Relaxed structures from a DFT study of F at the Σ5 (310)[001] symmetric tilt grain boundary in fcc Al

They can include metastable forms and reference structures, such as a clean host or a free molecule. Learned potentials proposed many of the starting structures, and made any amorphous part.

A periodic cell (Al175F), relaxed in r2SCAN with the first 24 atoms held:
176
Lattice="7.9893 6.3161 0 -7.9893 6.3161 0 0 0 28.652" pbc="T T T"
Al -0.998 0.87 0
Al -2.996 2.927 0
Al 0.999 2.927 0
Al -4.993 7.186 0
Al -0.999 7.186 0
Al 2.996 7.186 0
Al -2.996 9.243 0
Al 0.999 9.243 0
Al -2.996 5.407 1.286
Al 0.999 5.407 1.286
Al 4.993 5.407 1.286
Al 0.999 11.723 1.286
Al -0.998 3.461 1.794
Al 2.996 3.46 1.794
Al -0.999 9.777 1.794
Al 2.996 9.777 1.794
Al -0.998 3.461 26.858
Al 2.996 3.46 26.858
Al -0.999 9.777 26.858
Al 2.996 9.777 26.858
Al -2.996 5.407 27.366
Al 0.999 5.407 27.366
Al 4.993 5.407 27.366
Al 0.999 11.723 27.366
Al 1.002 1.567 2.375
Al -2.993 7.88 2.373
Al 0.998 7.882 2.377
Al 4.994 7.882 2.38
Al -4.993 6.014 3.035
Al -0.997 6.015 3.042
Al 2.994 6.012 3.039
Al 6.992 6.013 3.04
Al -2.993 4.083 3.72
Al 1.003 4.083 3.722
Al 4.994 4.083 3.723
Al 1.002 10.399 3.721
Al -0.993 2.199 4.296
Al -4.988 8.511 4.295
Al -0.996 8.512 4.296
Al 2.997 8.514 4.297
Al -6.984 6.62 4.944
Al -2.992 6.62 4.942
Al 4.995 6.617 4.949
Al 1.001 6.617 4.951
Al -4.989 4.722 5.569
Al -0.992 4.721 5.572
Al 3.004 4.718 5.581
Al -0.995 11.034 5.579
Al -2.991 2.82 6.216
Al 1.011 2.82 6.213
Al -2.99 9.131 6.213
Al 0.998 9.133 6.216
Al -0.987 0.918 6.835
Al -4.979 7.231 6.837
Al -0.995 7.234 6.837
Al 3.003 7.236 6.832
Al -2.987 5.336 7.467
Al 1.004 5.334 7.477
Al 5.001 5.325 7.493
Al 1.007 11.649 7.482
Al -0.982 3.437 8.096
Al 3.018 3.428 8.111
Al -0.996 9.746 8.114
Al 3.002 9.755 8.098
Al 1.03 1.536 8.741
Al 0.988 7.855 8.746
Al 5.004 7.858 8.739
Al -2.983 7.849 8.763
Al 3.015 5.963 9.341
Al 6.998 5.965 9.336
Al -4.986 5.955 9.352
Al -0.986 5.958 9.357
Al 1.039 4.036 10.016
Al -2.982 4.074 10.011
Al 0.986 10.354 10.015
Al 5.006 4.062 10.069
Al -0.975 2.173 10.588
Al 3.002 8.492 10.589
Al -4.931 8.499 10.666
Al -1.037 8.497 10.672
Al -6.992 6.576 11.228
Al 1.032 6.578 11.238
Al -2.98 6.551 11.319
Al 5.01 6.583 11.301
Al -5.023 4.64 11.861
Al -0.939 4.638 11.862
Al 2.985 4.762 11.902
Al -0.956 11.077 11.906
Al -2.979 2.828 12.53
Al 1.129 2.821 12.608
Al 0.901 9.134 12.613
Al -0.942 0.908 13.04
Al -5.071 7.011 13.043
Al -0.894 7.008 13.044
Al 2.975 7.226 13.039
F -2.981 9.146 13.395
Al 3.381 3.342 14.194
Al -1.352 9.656 14.194
Al -0.956 3.433 14.292
Al 2.99 9.752 14.295
Al -2.978 5.45 14.45
Al 1.11 5.403 14.453
Al 5.011 5.747 14.52
Al 0.925 11.725 14.469
Al -0.938 1.006 15.621
Al -4.951 7.28 15.609
Al -1.008 7.282 15.61
Al 2.971 7.324 15.62
Al 1.086 2.919 16.045
Al 0.937 9.233 16.041
Al -2.982 2.901 16.101
Al -2.983 9.134 16.367
Al 3.047 4.768 16.633
Al -1.019 11.082 16.639
Al -4.999 4.772 16.696
Al -0.967 4.771 16.691
Al 1.009 6.64 17.348
Al 5.01 6.653 17.348
Al -6.971 6.641 17.353
Al -2.983 6.59 17.396
Al -0.97 2.26 18.037
Al 2.988 8.579 18.038
Al -5.015 8.557 18.084
Al -0.954 8.557 18.085
Al -2.984 4.111 18.628
Al 1.022 4.139 18.607
Al 1 10.455 18.605
Al 5.007 4.159 18.675
Al 7.004 6.02 19.25
Al -4.988 6.008 19.275
Al -0.981 6.009 19.276
Al 3.006 6.019 19.251
Al 1 1.591 19.907
Al -2.984 7.907 19.917
Al 1.022 7.907 19.908
Al 5.005 7.907 19.897
Al -0.984 3.491 20.538
Al 3.001 3.499 20.548
Al 3.001 9.809 20.54
Al -0.984 9.813 20.552
Al -2.986 5.387 21.168
Al 1.013 5.39 21.16
Al 5.004 5.4 21.176
Al 1.004 11.706 21.16
Al -0.994 0.965 21.809
Al -4.989 7.281 21.815
Al -0.99 7.282 21.814
Al 3.004 7.28 21.809
Al -2.99 2.857 22.431
Al 1.002 2.859 22.436
Al -2.99 9.177 22.437
Al 1.006 9.174 22.438
Al -4.991 4.758 23.07
Al -0.993 4.759 23.07
Al 3 4.761 23.075
Al -0.994 11.079 23.077
Al -6.989 6.652 23.703
Al -2.991 6.652 23.705
Al 1.004 6.651 23.702
Al 5.001 6.655 23.706
Al -0.997 2.219 24.35
Al -4.991 8.535 24.352
Al -0.993 8.536 24.353
Al 3 8.536 24.351
Al -2.992 4.103 24.928
Al 1.001 4.102 24.93
Al 4.997 4.103 24.928
Al 1.003 10.417 24.929
Al -4.992 6.032 25.615
Al -0.996 6.029 25.612
Al 2.999 6.033 25.615
Al 6.992 6.03 25.615
Al 0.999 1.573 26.274
Al -2.995 7.888 26.271
Al 1 7.89 26.271
Al 4.995 7.891 26.273

A periodic cell (Al175F), relaxed in r2SCAN with the first 24 atoms held:
176
Lattice="7.9893 6.3161 0 -7.9893 6.3161 0 0 0 28.652" pbc="T T T"
Al -0.998 0.87 0
Al -2.996 2.927 0
Al 0.999 2.927 0
Al -4.993 7.186 0
Al -0.999 7.186 0
Al 2.996 7.186 0
Al -2.996 9.243 0
Al 0.999 9.243 0
Al -2.996 5.407 1.286
Al 0.999 5.407 1.286
Al 4.993 5.407 1.286
Al 0.999 11.723 1.286
Al -0.998 3.461 1.794
Al 2.996 3.46 1.794
Al -0.999 9.777 1.794
Al 2.996 9.777 1.794
Al -0.998 3.461 26.858
Al 2.996 3.46 26.858
Al -0.999 9.777 26.858
Al 2.996 9.777 26.858
Al -2.996 5.407 27.366
Al 0.999 5.407 27.366
Al 4.993 5.407 27.366
Al 0.999 11.723 27.366
Al 1.004 1.567 2.373
Al -3 7.884 2.375
Al 0.999 7.881 2.372
Al 4.994 7.885 2.373
Al -4.995 6.016 3.038
Al -1.001 6.012 3.036
Al 2.995 6.019 3.037
Al 6.992 6.016 3.039
Al -2.998 4.082 3.713
Al 1.002 4.08 3.714
Al 4.997 4.081 3.72
Al 0.998 10.398 3.717
Al -0.997 2.199 4.292
Al -4.991 8.513 4.295
Al -0.999 8.51 4.288
Al 2.992 8.515 4.295
Al -6.987 6.621 4.942
Al -2.994 6.619 4.939
Al 0.998 6.622 4.935
Al 4.993 6.621 4.938
Al -4.99 4.723 5.566
Al -0.998 4.722 5.56
Al 2.997 4.726 5.563
Al -0.995 11.031 5.581
Al -2.998 2.823 6.204
Al 1.008 2.819 6.205
Al -2.992 9.134 6.204
Al 0.995 9.14 6.202
Al -0.987 0.923 6.822
Al -4.975 7.232 6.841
Al -0.995 7.235 6.825
Al 2.99 7.24 6.827
Al -3.001 5.336 7.459
Al 1.01 5.344 7.458
Al 5.003 5.338 7.457
Al 0.997 11.654 7.46
Al -0.997 3.449 8.085
Al 3.011 3.433 8.089
Al -0.999 9.736 8.136
Al 2.993 9.745 8.083
Al 1.01 1.544 8.726
Al -2.963 7.863 8.75
Al 0.96 7.876 8.738
Al 5.004 7.855 8.718
Al -5.023 5.933 9.334
Al -1 5.975 9.34
Al 3.033 5.956 9.328
Al 6.996 5.962 9.348
Al -3.001 4.04 9.991
Al 1.002 4.062 9.985
Al 5.018 4.078 10.016
Al 0.97 10.354 10.017
Al -0.997 2.178 10.586
Al -4.963 8.514 10.599
Al 3.016 8.503 10.581
Al 1.035 6.608 11.147
Al -3.032 6.513 11.185
Al -6.971 6.591 11.256
Al 4.995 6.581 11.28
Al -4.971 4.719 11.928
Al -0.992 4.698 11.905
Al 2.918 4.763 11.904
Al -0.951 11.032 11.912
F -1.973 7.852 12.067
Al -2.977 2.806 12.536
Al 0.995 2.805 12.501
Al 1.041 9.144 12.48
Al -3.02 9.413 12.589
Al -0.995 0.838 13.048
Al -4.993 7.212 13.028
Al 2.982 7.188 13.061
Al -0.579 7.046 13.158
Al -0.941 3.39 14.322
Al 2.977 3.398 14.318
Al 2.999 9.703 14.315
Al -0.903 9.752 14.344
Al -2.962 5.415 14.395
Al 1.042 11.8 14.43
Al 5.009 5.477 14.545
Al 1.077 5.419 14.726
Al -0.959 0.949 15.63
Al -4.952 7.259 15.617
Al -1.019 7.28 15.649
Al 3.045 7.278 15.65
Al -2.962 2.883 16.13
Al -2.978 9.211 16.105
Al 1.024 2.857 16.174
Al 1.036 9.188 16.176
Al -4.963 4.765 16.706
Al -0.983 4.765 16.733
Al 3.036 4.764 16.74
Al -0.976 11.081 16.729
Al -6.961 6.617 17.376
Al -2.983 6.633 17.392
Al 1.02 6.635 17.395
Al 5.028 6.637 17.392
Al -0.979 2.24 18.069
Al -4.966 8.557 18.064
Al -0.985 8.564 18.07
Al 3.024 8.56 18.076
Al -2.982 4.123 18.645
Al 5.018 4.122 18.648
Al 1.021 10.441 18.649
Al 1.021 4.123 18.658
Al -4.977 6.008 19.285
Al -0.981 6.014 19.288
Al 3.015 6.011 19.285
Al 7.015 6.01 19.292
Al 1.022 1.584 19.917
Al -2.977 7.902 19.921
Al 1.018 7.905 19.923
Al 5.012 7.902 19.927
Al -0.982 3.486 20.561
Al 3.015 3.488 20.556
Al -0.982 9.805 20.561
Al 3.013 9.805 20.562
Al -2.982 5.386 21.178
Al 1.017 5.386 21.182
Al 5.009 5.385 21.18
Al 1.016 11.702 21.185
Al -0.985 0.958 21.824
Al -4.982 7.276 21.823
Al -0.987 7.275 21.824
Al 3.008 7.276 21.825
Al 1.011 2.855 22.444
Al -2.986 9.171 22.45
Al 1.011 9.171 22.45
Al -2.986 2.856 22.45
Al -4.985 4.755 23.085
Al -0.99 4.756 23.083
Al 3.004 4.756 23.082
Al -0.991 11.071 23.085
Al -6.983 6.647 23.714
Al -2.988 6.648 23.713
Al 1.009 6.647 23.714
Al 5.002 6.647 23.714
Al -0.99 2.216 24.36
Al -4.988 8.532 24.358
Al -0.991 8.534 24.361
Al 3.003 8.532 24.36
Al -2.99 4.099 24.937
Al 1.006 4.099 24.935
Al 4.998 4.1 24.936
Al 1.007 10.414 24.936
Al -4.991 6.029 25.618
Al -0.994 6.029 25.62
Al 3 6.028 25.619
Al 6.996 6.027 25.618
Al 1.003 1.571 26.279
Al -2.997 7.888 26.276
Al 1.002 7.889 26.278
Al 4.996 7.889 26.279

A slab (Al176F), relaxed in r2SCAN with the first 24 atoms held:
177
Lattice="7.9893 6.3161 0 -7.9893 6.3161 0 0 0 40.44" pbc="T T F"
Al -0.998 3.526 19.047
Al 2.997 3.526 19.047
Al -0.998 9.842 19.047
Al 2.997 9.842 19.047
Al -2.995 5.48 19.573
Al 0.999 5.48 19.573
Al 4.994 5.48 19.573
Al 0.999 11.796 19.573
Al -2.995 2.933 20.843
Al 0.999 2.933 20.843
Al -2.995 9.249 20.843
Al 0.999 9.249 20.843
Al -0.998 0.877 21.005
Al -4.992 7.193 21.005
Al -0.998 7.193 21.005
Al 2.997 7.193 21.005
Al -2.995 5.362 22.151
Al 0.999 5.362 22.151
Al 4.994 5.362 22.151
Al 0.999 11.678 22.151
Al -0.998 3.425 22.66
Al 2.997 3.425 22.66
Al -0.998 9.741 22.66
Al 2.997 9.741 22.66
F 3.001 9.622 4.825
Al 3.004 9.813 6.475
Al -1.002 3.572 6.559
Al 3.003 3.568 6.561
Al -0.983 9.888 6.559
Al 1.002 5.388 7.042
Al 5.005 5.389 7.041
Al -2.969 5.419 7.078
Al 0.986 11.736 7.08
Al -1.005 1.025 7.602
Al -4.985 7.328 7.585
Al -0.978 7.341 7.603
Al 3.003 7.303 7.661
Al -3.007 2.881 8.325
Al 1.026 9.198 8.324
Al 1.006 2.88 8.352
Al -2.988 9.197 8.354
Al -4.989 4.804 8.969
Al -0.997 4.787 9.008
Al 3.001 4.787 9.009
Al -0.992 11.104 9.008
Al -6.982 6.681 9.567
Al -2.991 6.682 9.566
Al 0.998 6.674 9.572
Al 5.007 6.674 9.572
Al -0.998 2.229 10.218
Al -4.988 8.541 10.222
Al -0.987 8.545 10.217
Al 3.002 8.553 10.22
Al -2.991 4.119 10.867
Al 1.005 4.115 10.872
Al 4.997 4.114 10.872
Al 1.005 10.434 10.867
Al -4.985 6.013 11.476
Al -0.992 6.026 11.49
Al 3.004 6.025 11.492
Al 7.001 6.024 11.489
Al 1.003 1.595 12.111
Al -2.989 7.911 12.112
Al 1.004 7.914 12.106
Al 4.999 7.913 12.107
Al -0.995 3.5 12.754
Al 3.002 3.5 12.752
Al -0.991 9.816 12.753
Al 3.002 9.82 12.752
Al -2.996 5.413 13.376
Al 1.003 5.416 13.377
Al 4.996 5.416 13.377
Al 1.007 11.729 13.376
Al -0.997 0.993 14.02
Al -4.993 7.309 14.017
Al -0.998 7.31 14.019
Al 2.997 7.313 14.018
Al -2.995 2.891 14.645
Al 1 2.892 14.643
Al -2.993 9.207 14.642
Al 1.002 9.208 14.644
Al -4.989 4.795 15.27
Al -0.995 4.797 15.267
Al 3 4.795 15.267
Al -0.993 11.113 15.268
Al -6.986 6.692 15.902
Al -2.991 6.692 15.902
Al 1.004 6.691 15.901
Al 4.997 6.691 15.901
Al -4.991 8.578 16.55
Al -0.997 2.262 16.554
Al -0.995 8.579 16.553
Al 2.999 8.579 16.553
Al -2.992 4.155 17.125
Al 1.002 4.156 17.125
Al 4.997 4.156 17.125
Al 1.003 10.471 17.125
Al -4.991 6.08 17.801
Al -0.996 6.081 17.803
Al 2.998 6.08 17.803
Al 6.992 6.08 17.803
Al 1 1.625 18.452
Al -2.997 7.941 18.451
Al 1 7.942 18.454
Al 4.992 7.941 18.455
Al 1.001 1.54 23.232
Al -2.994 7.856 23.233
Al 1.001 7.855 23.233
Al 4.995 7.855 23.233
Al -4.991 5.987 23.89
Al -0.996 5.987 23.892
Al 2.998 5.987 23.892
Al 6.992 5.987 23.891
Al -2.994 4.053 24.573
Al 1.001 4.053 24.574
Al 4.994 4.053 24.574
Al 1 10.369 24.573
Al -0.997 2.17 25.158
Al -4.992 8.487 25.159
Al -0.998 8.485 25.159
Al 2.997 8.485 25.159
Al -6.991 6.597 25.791
Al -2.997 6.597 25.791
Al 0.998 6.596 25.792
Al 4.992 6.596 25.792
Al -4.996 4.695 26.425
Al -1.001 4.696 26.426
Al 2.993 4.696 26.427
Al -1.001 11.011 26.425
Al -2.997 2.792 27.064
Al 0.998 2.793 27.064
Al -2.997 9.109 27.064
Al 0.998 9.108 27.064
Al -0.997 0.882 27.688
Al -4.991 7.199 27.688
Al -0.997 7.199 27.688
Al 2.998 7.198 27.689
Al -2.994 5.297 28.33
Al 1.001 5.297 28.331
Al 4.995 5.297 28.331
Al 1.001 11.613 28.329
Al -0.993 3.404 28.953
Al 3 3.405 28.954
Al -0.994 9.72 28.953
Al 3.001 9.72 28.953
Al 1.001 1.498 29.575
Al -2.994 7.814 29.576
Al 1.002 7.814 29.576
Al 4.995 7.814 29.576
Al -4.992 5.926 30.221
Al -0.997 5.927 30.221
Al 2.997 5.927 30.222
Al 6.992 5.927 30.221
Al -2.995 4.061 30.88
Al 1.001 4.061 30.881
Al 4.994 4.061 30.881
Al 1 10.377 30.88
Al -0.997 2.177 31.443
Al -4.993 8.493 31.443
Al -0.998 8.493 31.442
Al 2.997 8.493 31.444
Al -6.986 6.582 32.088
Al -2.992 6.582 32.087
Al 1.004 6.582 32.089
Al 4.998 6.582 32.089
Al -4.992 4.712 32.846
Al -0.998 4.712 32.846
Al 2.997 4.713 32.848
Al -0.996 11.028 32.846
Al -2.994 2.774 33.403
Al 1.002 2.774 33.404
Al -2.994 9.089 33.402
Al 1.001 9.09 33.403
Al -0.995 0.946 33.884
Al -4.991 7.261 33.887
Al -0.996 7.262 33.884
Al 2.999 7.262 33.888

A slab (Al175F), relaxed in r2SCAN with the first 24 atoms held:
176
Lattice="7.9893 6.3161 0 -7.9893 6.3161 0 0 0 40.44" pbc="T T F"
Al -0.998 3.526 19.047
Al 2.997 3.526 19.047
Al -0.998 9.842 19.047
Al 2.997 9.842 19.047
Al -2.995 5.48 19.573
Al 0.999 5.48 19.573
Al 4.994 5.48 19.573
Al 0.999 11.796 19.573
Al -2.995 2.933 20.843
Al 0.999 2.933 20.843
Al -2.995 9.249 20.843
Al 0.999 9.249 20.843
Al -0.998 0.877 21.005
Al -4.992 7.193 21.005
Al -0.998 7.193 21.005
Al 2.997 7.193 21.005
Al -2.995 5.362 22.151
Al 0.999 5.362 22.151
Al 4.994 5.362 22.151
Al 0.999 11.678 22.151
Al -0.998 3.425 22.66
Al 2.997 3.425 22.66
Al -0.998 9.741 22.66
Al 2.997 9.741 22.66
Al -0.99 3.567 6.56
Al 3.002 3.567 6.563
Al -0.992 9.883 6.562
Al 3.003 9.884 6.565
Al -2.986 5.397 7.043
Al 1.007 5.396 7.04
Al 5.003 5.396 7.042
Al 1.007 11.713 7.043
Al -0.99 1.018 7.598
Al -4.985 7.333 7.599
Al -0.99 7.334 7.599
Al 3.004 7.334 7.599
Al -2.986 2.887 8.356
Al 1.007 2.886 8.357
Al -2.988 9.202 8.357
Al 1.007 9.203 8.357
Al -4.988 4.799 9.004
Al -0.993 4.797 9.003
Al 3.001 4.798 9.002
Al -0.995 11.114 9.004
Al -6.985 6.682 9.564
Al -2.989 6.682 9.564
Al 1.005 6.682 9.563
Al 5.001 6.682 9.562
Al -0.993 2.228 10.222
Al -4.987 8.544 10.223
Al -0.993 8.544 10.222
Al 3.002 8.545 10.223
Al -2.991 4.118 10.871
Al 1.004 4.117 10.871
Al 4.998 4.117 10.871
Al 1.004 10.434 10.871
Al -4.986 6.025 11.489
Al -0.992 6.024 11.489
Al 3.004 6.024 11.489
Al 6.998 6.025 11.489
Al 1.003 1.595 12.111
Al -2.992 7.912 12.112
Al 1.003 7.912 12.111
Al 4.999 7.912 12.11
Al -0.993 3.502 12.752
Al 3.002 3.502 12.753
Al -0.993 9.819 12.753
Al 3.001 9.819 12.754
Al -2.993 5.417 13.378
Al 1.002 5.416 13.377
Al 4.997 5.417 13.378
Al 1.002 11.733 13.378
Al -0.999 0.994 14.021
Al -4.993 7.312 14.019
Al -0.998 7.311 14.021
Al 2.996 7.31 14.02
Al -2.994 2.892 14.643
Al 1 2.892 14.643
Al -2.995 9.208 14.644
Al 1.001 9.207 14.644
Al -4.989 4.796 15.268
Al -0.995 4.795 15.269
Al 3 4.796 15.268
Al -0.994 11.113 15.269
Al -6.987 6.692 15.903
Al -2.992 6.691 15.903
Al 1.004 6.692 15.902
Al 4.999 6.692 15.903
Al -0.995 2.263 16.553
Al -4.991 8.579 16.553
Al -0.996 8.578 16.553
Al 3.001 8.58 16.552
Al -2.992 4.156 17.125
Al 1.002 4.157 17.126
Al 4.997 4.155 17.126
Al 1.003 10.472 17.126
Al -4.992 6.08 17.803
Al -0.997 6.079 17.802
Al 2.999 6.08 17.802
Al 6.993 6.079 17.804
Al 0.998 1.625 18.453
Al -2.996 7.941 18.453
Al 0.997 7.942 18.45
Al 4.995 7.941 18.453
Al 0.999 1.539 23.232
Al -2.996 7.856 23.233
Al 1.003 7.857 23.233
Al 4.995 7.854 23.233
Al -4.991 5.99 23.887
Al -0.995 5.99 23.887
Al 2.998 5.988 23.888
Al 6.991 5.982 23.897
Al 1 4.049 24.573
Al -2.994 4.053 24.571
Al 5 4.052 24.576
Al 1.001 10.366 24.576
Al -0.997 2.168 25.151
Al -4.988 8.487 25.16
Al -0.997 8.485 25.156
Al 2.998 8.485 25.162
Al -6.989 6.597 25.788
Al -2.997 6.596 25.791
Al 0.999 6.596 25.789
Al 4.993 6.592 25.797
Al -4.994 4.694 26.417
Al -1 4.698 26.42
Al 2.996 4.695 26.422
Al -1 11.004 26.439
Al -2.993 2.79 27.053
Al 0.999 2.787 27.06
Al -2.987 9.105 27.077
Al 0.991 9.105 27.07
Al -0.999 0.872 27.682
Al -4.983 7.2 27.69
Al -0.996 7.202 27.689
Al 2.991 7.195 27.688
Al -2.995 5.299 28.326
Al 1.003 5.298 28.323
Al 4.992 5.29 28.339
Al 1.011 11.616 28.322
Al -0.995 3.405 28.93
Al 3.001 3.409 28.94
Al 3.006 9.719 28.935
Al -0.993 9.708 28.997
Al 0.992 1.493 29.562
Al -2.984 7.821 29.605
Al 0.993 7.814 29.591
Al 5.005 7.811 29.567
Al -4.97 5.927 30.214
Al -0.998 5.938 30.209
Al 2.986 5.937 30.235
Al 6.997 5.913 30.23
Al 0.995 4.058 30.848
Al 1.017 10.393 30.848
Al -2.995 4.061 30.854
Al 5 4.068 30.916
Al -0.995 2.172 31.428
Al -5.042 8.46 31.391
Al 3.02 8.486 31.405
Al -1 8.506 31.559
Al -6.988 6.56 32.098
Al 0.929 6.607 32.134
Al 5.008 6.575 32.101
Al -2.913 6.606 32.155
Al -0.994 4.67 32.758
Al 2.92 4.742 32.794
Al -4.927 4.751 32.815
Al -0.973 11.011 33.009
Al -3.148 9.106 33.341
Al 1.115 9.156 33.304
Al -3.002 2.78 33.394
Al 1 2.776 33.38
Al -0.988 0.979 33.88
Al -4.979 7.27 33.883
Al 2.98 7.272 33.867
F -2.028 10.115 34.339

A slab (Al176F), relaxed in r2SCAN with the first 24 atoms held:
177
Lattice="7.9893 6.3161 0 -7.9893 6.3161 0 0 0 40.44" pbc="T T F"
Al -0.998 3.526 19.047
Al 2.997 3.526 19.047
Al -0.998 9.842 19.047
Al 2.997 9.842 19.047
Al -2.995 5.48 19.573
Al 0.999 5.48 19.573
Al 4.994 5.48 19.573
Al 0.999 11.796 19.573
Al -2.995 2.933 20.843
Al 0.999 2.933 20.843
Al -2.995 9.249 20.843
Al 0.999 9.249 20.843
Al -0.998 0.877 21.005
Al -4.992 7.193 21.005
Al -0.998 7.193 21.005
Al 2.997 7.193 21.005
Al -2.995 5.362 22.151
Al 0.999 5.362 22.151
Al 4.994 5.362 22.151
Al 0.999 11.678 22.151
Al -0.998 3.425 22.66
Al 2.997 3.425 22.66
Al -0.998 9.741 22.66
Al 2.997 9.741 22.66
F 2.008 4.55 5.538
Al 3.083 3.533 6.596
Al -1.054 3.551 6.593
Al -0.976 9.862 6.558
Al 3 9.873 6.563
Al 0.988 5.38 6.945
Al -3.006 5.403 7.049
Al 1.005 11.704 7.038
Al 5.045 5.39 7.073
Al -0.985 1.014 7.612
Al -4.987 7.334 7.57
Al -0.954 7.305 7.566
Al 2.99 7.328 7.612
Al 1.006 2.903 8.343
Al -3.002 2.878 8.371
Al -2.937 9.182 8.376
Al 1.01 9.2 8.367
Al -4.99 4.796 9.002
Al -1.004 4.8 9.016
Al 2.99 4.81 8.972
Al -0.981 11.106 9.005
Al -6.981 6.685 9.553
Al -2.984 6.674 9.564
Al 0.996 6.673 9.56
Al 4.998 6.676 9.567
Al -0.992 2.228 10.22
Al -0.988 8.539 10.23
Al 2.998 8.54 10.231
Al -4.983 8.554 10.195
Al -2.991 4.114 10.873
Al 1.005 4.121 10.858
Al 5.002 4.124 10.872
Al 1.008 10.435 10.876
Al -4.981 6.03 11.478
Al -0.994 6.025 11.499
Al 3.006 6.018 11.483
Al 7.006 6.026 11.489
Al 1.01 1.6 12.102
Al -2.992 7.917 12.108
Al 1.009 7.906 12.11
Al 5.002 7.913 12.112
Al 3.003 3.502 12.745
Al -0.989 3.501 12.752
Al -0.991 9.816 12.752
Al 3 9.82 12.755
Al -2.993 5.418 13.375
Al 1.006 5.412 13.377
Al 4.999 5.416 13.379
Al 1.005 11.735 13.376
Al -0.994 0.994 14.017
Al -4.989 7.312 14.013
Al -0.996 7.311 14.021
Al 2.998 7.308 14.016
Al -2.99 2.892 14.642
Al 1.003 2.892 14.641
Al -2.994 9.208 14.643
Al 1.005 9.209 14.645
Al -4.988 4.799 15.269
Al -0.993 4.797 15.269
Al 3.001 4.794 15.268
Al -0.992 11.114 15.269
Al -6.985 6.691 15.901
Al -2.992 6.692 15.903
Al 1.005 6.691 15.901
Al 5 6.693 15.902
Al -0.995 2.263 16.553
Al -4.99 8.579 16.551
Al -0.996 8.578 16.554
Al 2.999 8.579 16.551
Al -2.99 4.156 17.125
Al 1.003 4.155 17.125
Al 4.996 4.155 17.125
Al 1.005 10.473 17.125
Al -4.99 6.081 17.804
Al -0.996 6.08 17.803
Al 2.999 6.08 17.802
Al 6.995 6.08 17.802
Al 0.998 1.626 18.454
Al -2.997 7.942 18.455
Al 1 7.942 18.453
Al 4.994 7.94 18.454
Al 1 1.539 23.233
Al -2.994 7.856 23.233
Al 1.001 7.856 23.233
Al 4.995 7.856 23.233
Al -4.991 5.988 23.891
Al -0.997 5.987 23.891
Al 2.999 5.987 23.891
Al 6.993 5.988 23.892
Al -2.995 4.053 24.574
Al 1 4.052 24.574
Al 4.995 4.053 24.574
Al 1.001 10.37 24.574
Al -0.998 2.17 25.159
Al -4.992 8.485 25.16
Al -0.998 8.486 25.159
Al 2.997 8.487 25.159
Al -6.992 6.597 25.793
Al -2.997 6.597 25.792
Al 0.997 6.596 25.792
Al 4.992 6.596 25.792
Al -4.997 4.696 26.427
Al -1.002 4.695 26.427
Al 2.993 4.695 26.426
Al -1.001 11.012 26.426
Al -2.997 2.793 27.065
Al 0.998 2.792 27.065
Al -2.997 9.109 27.064
Al 0.998 9.11 27.064
Al -0.997 0.883 27.69
Al -4.992 7.199 27.689
Al -0.997 7.199 27.689
Al 2.998 7.198 27.689
Al -2.994 5.297 28.331
Al 1 5.297 28.33
Al 4.995 5.298 28.331
Al 1 11.613 28.332
Al -0.994 3.404 28.955
Al 3 3.405 28.954
Al -0.994 9.721 28.954
Al 3 9.721 28.954
Al 1 1.498 29.577
Al -2.994 7.814 29.577
Al 1 7.814 29.576
Al 4.995 7.814 29.577
Al -4.993 5.927 30.222
Al -0.998 5.927 30.222
Al 2.997 5.927 30.222
Al 6.991 5.928 30.222
Al -2.996 4.062 30.882
Al 1 4.062 30.881
Al 4.994 4.062 30.881
Al 1 10.378 30.882
Al -0.999 2.178 31.444
Al -4.993 8.494 31.445
Al -0.998 8.494 31.444
Al 2.996 8.494 31.445
Al -6.987 6.582 32.09
Al -2.992 6.582 32.089
Al 1.002 6.582 32.089
Al 4.995 6.582 32.089
Al -4.993 4.713 32.848
Al -0.998 4.713 32.848
Al 2.996 4.713 32.849
Al -0.999 11.029 32.847
Al -2.995 2.774 33.404
Al 1 2.775 33.404
Al -2.994 9.09 33.404
Al 1 9.091 33.404
Al -0.997 0.946 33.886
Al -4.992 7.262 33.888
Al -0.996 7.262 33.887
Al 2.996 7.262 33.889
